{"compound": "GeSb", "space_group": "Fm-3m", "system": "on the lattice of AuSb", "method": "HSE", "remark": "doubtful", "mean Fermi speed [10⁵ m/s]": 15.37}
{"compound": "LaGa2Sb", "space_group": "P4/mmm", "method": "MS-B86bl", "remark": "doubtful", "mean Fermi speed [10⁵ m/s]": 6.054}
{"compound": "Y2InC", "space_group": "R-3m", "method": "r²SCAN", "mean Fermi speed [10⁵ m/s]": 3.265, "direction-averaged Drude plasma frequency [eV]": 3.393, "ω_p (basal plane) [eV]": 3.874, "ħω_p,c [eV]": 2.124, "ρ_0λ averaged over transport directions [10⁻¹⁶ Ω m²]": 22.06, "ρλ figure of merit for basal-plane transport [10⁻¹⁶ Ω m²]": 18.65}
{"compound": "tetragonal TaAu₂Cu", "space_group": "P4mm", "method": "HSE", "remark": "doubtful", "mean Fermi speed [10⁵ m/s]": 5.458}